First-principles data

The reaction O-H* + HfCp(NMe2)3 → O-Hf(C5H5)(NMe2)2* + HNMe2 (HfCp(NMe2)3 = (cyclopentadienyl)tris(dimethylamido)hafnium) at a full inhibitor layer of CF3COOH (bound by CF3COOH + OH* → C2O2F3* + H2O; 4.2 per nm²) on amorphous HfO2 surface bearing 6.7 OH groups per nm² (1.19 nm² cell, gas at 10 Pa) was studied in transition-state theory on optB88-vdW//r2SCAN+rVV10 (remark: not checked against measurements; an unconfirmed saddle; one patch of a glass that a learned potential made; with estimated vibrations), where its Arrhenius activation energy of the reaction from the adsorbed state at 250 °C equals 1.53 eV, its log10 of the surface reaction rate constant relative to the adsorbed state, k in s⁻¹, T = 250 °C equals -4.1 and its log10 of the probability of reaction per gas-surface collision at 250 °C equals -14.8.
The reaction Hf(NMe2)4 → C8H23HfN4* + H* (by C-H scission; Hf(NMe2)4 = tetrakis(dimethylamido)hafnium) at a full inhibitor layer of trimethoxy(propyl)silane (bound by Si(nPr)(OMe)3 → SiC6H15O3* + ½ H2; 1.9 per nm²) on bare Ru(0001) (1.57 nm² cell, gas at 10 Pa) was studied in transition-state theory on r2SCAN+rVV10 (remark: not checked against measurements; with estimated vibrations), where its Arrhenius activation energy of the reaction from the adsorbed state at 250 °C equals 1.10 eV, its log10(ν / s⁻¹) of the reaction out of the adsorbed state at 250 °C equals 8.6, its log10 of the surface reaction rate constant relative to the adsorbed state, k in s⁻¹, T = 250 °C equals -1.9, its log10 of the backward rate constant (s⁻¹) at 250 °C equals 7.6 and its log10 of the probability of reaction per gas-surface collision at 250 °C equals -14.5.
Within transition-state theory on HSE06-D3(BJ)//r2SCAN+rVV10, the reaction N-H* + Hf(MeCp)2Me(OMe) → N-Hf(MeCp)2(OMe)* + CH4 (Hf(MeCp)2Me(OMe) = methoxo(methyl)bis(methylcyclopentadienyl)hafnium) at a full inhibitor layer of acetylacetone (enol) (bound by Hacac + NH2* → C5H7O2* + NH3; 3.4 per nm²), less one molecule per cell, on amorphous Si3N4 with 4.3 NH2 and 4.3 NH per nm² (1.16 nm² cell, gas at 10 Pa) (remark: not checked against measurements; an unconfirmed saddle; its edge-sharing tetrahedra may be unusually reactive; one patch of a glass that a learned potential made; the slab has a lower form; with estimated vibrations) is found to have an Arrhenius activation energy of the reaction from the adsorbed state at 250 °C of 2.34 eV, a log10 of the surface reaction rate constant relative to the adsorbed state, k in s⁻¹, T = 250 °C of -12.3, a log10 of the backward rate constant (s⁻¹) at 250 °C of 2.7 and a log10 of the probability of reaction per gas-surface collision at 250 °C of -23.1.
Within transition-state theory on ωB97M-V//r2SCAN+rVV10, the reaction O-H* + MoO2Br2 → O-MoO2Br* + HBr on model SiOCH: methylated a-SiO2, 2.8 Si-CH3 nm⁻², 1.4 OH nm⁻² (1.45 nm² cell, gas at 10 Pa) (remark: r2SCAN+rVV10 missed its lab check on sticking probabilities; one patch of a glass that a learned potential made; the slab may have a lower form) is found to have an Arrhenius activation energy of the reaction from the adsorbed state at 250 °C of 0.84 eV, a log10 of the surface reaction rate constant relative to the adsorbed state, k in s⁻¹, T = 250 °C of 4.2, a log10 of the backward rate constant (s⁻¹) at 250 °C of 5.8 and a log10 of the probability of reaction per gas-surface collision at 250 °C of -7.4.
The reaction O-H* + HfCl4 → O-HfCl3* + HCl at a full inhibitor layer of trimethoxy(propyl)silane (bound by Si(nPr)(OMe)3 + H* → SiC5H13O2* + CH4O; 2.0 per nm²) on amorphous TiO2 with 4.1 OH per nm² (1.46 nm² cell, gas at 10 Pa) was studied in transition-state theory on optB88-vdW//r2SCAN+rVV10 (remark: not checked against measurements; from a constrained structure, not a true saddle; one patch of a glass that a learned potential made; the rate leaves out the wait in a deeper state, so may be far too fast; the top may be a constrained point on the way into the layer; with estimated vibrations), where its Arrhenius activation energy of the reaction from the adsorbed state at 250 °C equals 0.91 eV, its log10 of the surface reaction rate constant relative to the adsorbed state, k in s⁻¹, T = 250 °C equals 4.7 and its log10 of the probability of reaction per gas-surface collision at 250 °C equals -0.6.
Within transition-state theory on optB88-vdW//r2SCAN+rVV10, the reaction Si-H* + B2H6 → Si-B2H5* + H2 on Si(110):H with one Si–H bond per top-layer atom (1.25 nm² cell, gas at 10 Pa) (remark: r2SCAN+rVV10 missed its lab check on sticking probabilities; a lower path may exist) is found to have an Arrhenius activation energy of the reaction from the adsorbed state at 250 °C of 1.72 eV, a log10 of the surface reaction rate constant relative to the adsorbed state, k in s⁻¹, T = 250 °C of -5.0, a log10 of the backward rate constant (s⁻¹) at 250 °C of 8.3 and a log10 of the probability of reaction per gas-surface collision at 250 °C of -17.7.
The reaction [CH3S]* + Ru(EtCp)2 → EtCp* + [CH3S]Ru(EtCp) (Ru(EtCp)2 = bis(ethylcyclopentadienyl)ruthenium) at a full inhibitor layer of methanethiol (bound by MeSH → CH3S* + ½ H2; 6.2 per nm²) on clean TiN(100) (1.78 nm² cell, gas at 10 Pa) was studied in transition-state theory on r2SCAN+rVV10 (remark: not checked against measurements; from a constrained structure, not a true saddle; with estimated vibrations), where its Arrhenius activation energy of the reaction from the adsorbed state at 250 °C equals 6.05 eV, its log10(ν / s⁻¹) of the reaction out of the adsorbed state at 250 °C equals 13.5, its log10 of the surface reaction rate constant relative to the adsorbed state, k in s⁻¹, T = 250 °C equals -44.8 and its log10 of the probability of reaction per gas-surface collision at 250 °C equals -56.8.
Within transition-state theory on rev-vdW-DF2//r2SCAN+rVV10, the reaction MoCp2H2 → MoH(C5H5)2* + H* (MoCp2H2 = bis(cyclopentadienyl)dihydridomolybdenum) at a full inhibitor layer of acetic acid (bound by AcOH → C2H3O2* + ½ H2; 7.4 per nm²) on bare W(110) (1.48 nm² cell, gas at 10 Pa) (remark: not checked against measurements; from a constrained structure, not a true saddle; the inhibitors move aside, over an unknown barrier; with estimated vibrations) is found to have an Arrhenius activation energy of the reaction from the adsorbed state at 250 °C of 5.43 eV, a log10 of the surface reaction rate constant relative to the adsorbed state, k in s⁻¹, T = 250 °C of -40.1 and a log10 of the probability of reaction per gas-surface collision at 250 °C of -54.0.
Within transition-state theory on rev-vdW-DF2//r2SCAN+rVV10, the reaction nPrCOOH → C4H7O2* + H* (by O-H scission; nPrCOOH = butanoic acid) on clean copper (111) surface (0.88 nm² cell, gas at 10 Pa) (remark: this method missed its lab check on sticking probabilities) is found to have an Arrhenius activation energy of the reaction from the adsorbed state at 250 °C of 0.55 eV, a log10 of the surface reaction rate constant relative to the adsorbed state, k in s⁻¹, T = 250 °C of 7.6, a log10 of the backward rate constant (s⁻¹) at 250 °C of 4.8 and a log10 of the probability of reaction per gas-surface collision at 250 °C of -4.4.
The reaction Ru(tmm)(CO)3 → Ru(tmm)(CO)2* + CO* (Ru(tmm)(CO)3 = tricarbonyl(trimethylenemethane)ruthenium) at a full inhibitor layer of bis(dimethylamino)dimethylsilane (bound by SiMe2(NMe2)2 → SiC6H17N2* + ½ H2; 2.0 per nm²), less one molecule per cell, on clean molybdenum (110) surface (1.54 nm² cell, gas at 10 Pa) was studied in transition-state theory on optB88-vdW//r2SCAN+rVV10 (remark: not checked against measurements; an unconfirmed saddle; the inhibitors move aside, over an unknown barrier; with estimated vibrations), where its Arrhenius activation energy of the reaction from the adsorbed state at 250 °C equals 0.35 eV, its log10 of the surface reaction rate constant relative to the adsorbed state, k in s⁻¹, T = 250 °C equals 9.7, its log10 of the backward rate constant (s⁻¹) at 250 °C equals 12.9 and its base-10 logarithm of the per-site forward rate in s⁻¹ at 250 °C, assuming no reverse reaction equals 4.2.
The reaction O-H* + Ru(EtCp)(dmpd) → O-Ru(EtCp)* + Hdmpd (Ru(EtCp)(dmpd) = (2,4-dimethylpentadienyl)(ethylcyclopentadienyl)ruthenium) on Cu2O(100) with a bridging OH density of 5.6 nm⁻², as a model of the native oxide on Cu (1.43 nm² cell, gas at 10 Pa) was studied in transition-state theory on HSE06-D3(BJ)//r2SCAN+rVV10 (remark: r2SCAN+rVV10 missed its lab check on sticking probabilities; crowded by its periodic images; the saddle may be that of another motion), where its Arrhenius activation energy of the reaction from the adsorbed state at 250 °C equals 1.41 eV and its log10 of the surface reaction rate constant relative to the adsorbed state, k in s⁻¹, T = 250 °C equals -1.4.
Within transition-state theory on rev-vdW-DF2//r2SCAN+rVV10, the reaction O-H* + Ru(EtCp)2 → O-Ru(EtCp)* + EtCpH (Ru(EtCp)2 = bis(ethylcyclopentadienyl)ruthenium) on amorphous MoO3, OH coverage 4.1 nm⁻² (native MoOx model) (1.46 nm² cell, gas at 10 Pa) (remark: this method missed its lab check on sticking probabilities; an electron probably moves on adsorption; its electronic state is in doubt; one patch of a glass that a learned potential made; the adsorbed molecule is an ion) is found to have an Arrhenius activation energy of the reaction from the adsorbed state at 250 °C of 1.19 eV and a log10 of the surface reaction rate constant relative to the adsorbed state, k in s⁻¹, T = 250 °C of 0.2.